Simulation summary

Within HSE, the YF3 (0001) surface (#165) (10.4 Å thick) is found to have an EA of 1.1 eV.
The (100) surface of K3VO4 (I-42m) (11.1 Å film) was studied in r²SCAN, where its EA equals 1.0 eV.
Within HISS, a 2D slab of ScAgP2Se6 (#163) (1-layer) is found to have an EA of 3.6 eV.
Within optPBE-vdW, the (110) surface of GaAsO4 (C2221) (15.0 Å film) is found to have an EA of 5.4 eV.
Within WC, Te substituting for Se (site 1 of 2) in a sheet of Ge4SSe3 (8.33% Te) is found to have an EA of 3.4 eV.
Within HSE03, the (110) surface of RbInPo (Cmcm) (8.9 Å film) (remark: doubtful: this k-mesh is coarse for a metal) is found to have an EA of 3.6 eV.
Within BEEF-vdW, the Cd3ZnS4 (11-20) surface (#160) (4.0 Å thick) is found to have an EA of 4.1 eV.
A (11-20) film of TlCdInBr6 (about 10 Å thick) was studied in HISS+SOC, where its EA equals 3.8 eV.